With vdW-DF2, we obtain for Cl2 adsorbed on bare Cu(100) (coverage 0.99 per nm², reacted: split into 2 × Cl (on Cu), 1 Cl-Cl bond opened) (remark: the same calculation in r2SCAN+rVV10 missed its lab check) a reactive adsorption energy relative to the gas-phase molecule (negative = exothermic) of -3.78 eV.
With DD-RSH-CAM, we obtain for a germanium-for-arsenic substitution in ordered In0.25Al0.75As (space group P-43m) (ordered alloy) (remark: a charge may not be stable; this method missed its lab check) a most positive stable charge state of 1 e.
With rev-vdW-DF2, we obtain for Si2H6 adsorbed at Ni/Si-terminated NiSi(111) with 0.6 nm⁻² of pre-adsorbed iPr-dad (1.54 nm² cell, iPr-dad: 1,4-diisopropyl-1,4-diazabutadiene) (remark: an adsorbed state may be short-lived) a shortest Si–Ni bond length between adsorbate and surface of 2.33 angstrom, a shortest silicon-silicon bond from adsorbate to surface of 2.81 angstrom, a shortest H–Ni bond length between adsorbate and surface of 1.60 angstrom, a longest Si–H bond in the adsorbed species of 1.70 angstrom and an intramolecular Si–Si bond length of the adsorbed species of 2.36 angstrom.
With r²SCAN+rVV10, we obtain for tetragonal (P42/nmc) Hf0.75Zr0.25O2 doped with 6.25 at.% Si (cation basis) (no applied stress, one SQS realization with cell contents Hf23Zr7Si2O64) (remark: not checked against measurements; the tetragonal cell is distorted, and is tetragonal only on average; the cell is held, and may deform if free) a mean high-frequency relative permittivity of 4.72.
Calculations on the wet-chemical oxidation of the Si-H bond in a Si(SiH3)F2-H cluster representing silicon by aqueous ClO⁻ (stepwise oxidation mechanism, 3 additional explicit waters, etchant concentration 1 mol/L) with ωB97M-V/SMD//B3LYP-D4 (remark: this method missed its lab check; no saddle was found, so a constrained structure stands in for it) yield an electronic energy of the first transition state (Si-O bond formation) relative to the separated reactants of -31.2 kJ mol⁻¹.
Calculations on Mn on Hf's site in monoclinic HfO2 (space group P21/c) (charge -2, 5 unpaired electrons) with r²SCAN yield a Mn–O distance (4th nearest O atom) of 2.23 angstrom, a spring constant along the line from manganese to the 4th closest oxygen atom of 1.0 eV/Å², a Mn–O distance (5th nearest O atom) of 2.31 angstrom, a spring constant along the line from manganese to the 5th closest oxygen atom of -0.2 eV/Å², a Mn–O distance (6th nearest O atom) of 2.33 angstrom and a spring constant along the line from manganese to the 6th closest oxygen atom of -0.1 eV/Å².
With HSE, we obtain for a copper-for-boron substitution in cubic boron nitride (charge -1, spin 1/2, about Cs symmetry, nucleus: B with 4 N at 1.51 to 1.59 Å, 2.58 Å from the atom with the most spin, mean of 2 alike, the higher in isotropic coupling's size of 2 such) a ¹¹B nuclear quadrupole coupling eQV_zz/h of -0.56 MHz, a η of 0.36, a site spin magnetisation (Voronoi-cell integration) of 0.001 electrons, a net s-electron spin within the atom's projector augmented-wave sphere of -0.001 electrons and a p-projected spin magnetization within the atom's PAW sphere of -0.002 electrons.
With rev-vdW-DF2, we obtain for the reaction Cu(CF3C(O)CC(CF3)O)(cod)* → Cu(cod)* + CF3C(O)CC(CF3)O* on Al/Cu-terminated θ-CuAl2(101) (cod: 1,5-cyclooctadiene) (remark: this method puts whole depositions too far uphill) a reaction energy for separately adsorbed reactants and products of -0.87 eV.
With r²SCAN+rVV10, we obtain for a Si atom (in F3Si; bonded to 3 F, and to Ge of the surface) of reacted SiF4 (split into F3Si (on Ge) and F (on Si)) on clean, dimerized Si0.5Ge0.5(100) with p(2x2) dimer buckling (0.82 nm⁻² coverage) (remark: one random arrangement of the alloy; other products may be lower) a distance from Si to its nearest bonded F neighbour of 1.58 angstrom, a maximum bond distance r_max(Si–F) of 1.59 angstrom, a Si–Ge(surf) bond length of 2.34 angstrom and a perpendicular height above the outermost heavy atom of the adsorbate-free substrate of 1.6 angstrom.
With r²SCAN on HSE06 geometries, we obtain for a germanium–beryllium defect pair (Ge_Si–Be_Si) in 4H-silicon carbide (space group P63mc) (4H polytype, charge -1, spin 1/2, on the hexagonal site of Si and the hexagonal site of Si, about C1 symmetry, nucleus: Si with 4 C at 1.86 to 1.90 Å, 1.86 Å from the atom with the most spin) a site spin magnetisation (Voronoi-cell integration) of 0.004 electrons.
With r²SCAN molecular dynamics, we obtain for the recoil ejection of AlH from the surface of H/Al(111) at a coverage of 1.2 atoms/nm² (kick along the outward normal to the group AlH as a whole, which has 9 Al-Al and 2 H-Al bonds to the surface and whose Al lies 0.86 Å below the highest atom, 0.83 nm² cell at 0 K, one trajectory after a recoil of 4.734 eV, the departing fragment being the kicked atoms with any ligands that hung on them, less any that have broken away) a fragment rise at 9.24 fs of 0.52 angstrom, a fragment rise at 19.11 fs of 1.04 angstrom, a fragment rise at 29.6 fs of 1.56 angstrom, a fragment rise at 40.8 fs of 2.06 angstrom, a fragment rise at 52.83 fs of 2.57 angstrom and a fragment rise at 65.39 fs of 3.05 angstrom.
With r²SCAN+rVV10, we obtain for the etch step Cl2(g) → Cl (on a further Ge) + Cl (on the site's own Ge and its neighbour Ge), with the surface's Ge-Ge and Ge-Ge (the named bond) parted (the first reaction of Cl2 near the Ge-Ge chain bond of (*Ge)(*GeH)2GeCl) on Ge(110) with a monolayer of H (one on each outermost Ge atom) (cell area 1.36 nm²) (remark: so low a frequency is only rough) a transition-state imaginary frequency ν‡ (lower limit) of 74 cm^-1.
With optB88-vdW//rev-vdW-DF2, we obtain for the reaction AlH(CH3)2* → AlH(CH3)* + CH3* on Al/Rh-terminated RhAl(110) precovered with 15.8 Al per nm² (1.01 nm² cell) (remark: this method puts whole depositions too far uphill; the surface itself rearranges; an adsorbed state may be short-lived) a reaction energy for separately adsorbed reactants and products of -0.20 eV.
With PBEsol on HSE06 geometries, we obtain for Al on Y's site next to Ca on Y's site in cubic Y2O3 (space group Ia-3) (charge 0, spin 1/2, on the Y site with 6 O at a mean 2.28 Å and the Y site with 6 O at a mean 2.28 Å, about C1 symmetry, nucleus: Y with 6 O at 2.24 to 2.35 Å, 5.0 Å from the atom with the most spin) (remark: a lower, rearranged state exists; the isotropic part lacks core polarization) a ⁸⁹Y isotropic hyperfine coupling constant of 0.18 MHz and an Y-89 axial HFCC b (A∥ = a_iso + 2b) of -0.74 MHz.
With ωB97X-D3(BJ), we obtain for the gas-phase protolysis MoBr4 + (CH3)2NNH2 → Mo(CH3N(CH3)NH)Br3 + HBr a d(Mo–N) of the new bond in the first product of 1.91 angstrom, a MBO(Mo–N) for the new bond in the first product of 1.42, a Hirshfeld charge of Mo in the first product of 0.52 e, a new H–Br bond length in the second product of 1.42 angstrom and a Mayer bond order (MBO) of the newly formed H–Br bond in the second product of 0.99.
With ωB97M-V/SMD//B3LYP-D4 with 12 explicit outer waters, we obtain for [WO2(C2HO4)(C2O4)(H2O)]- (solvent: water) (octahedral, singlet, ligand bound by 3 carboxyl O, protonated at carboxyl O; ligand, in any protonation state: oxalate) (remark: a species may have a lower form) a total outer-water charge (IAO) of -0.06 e.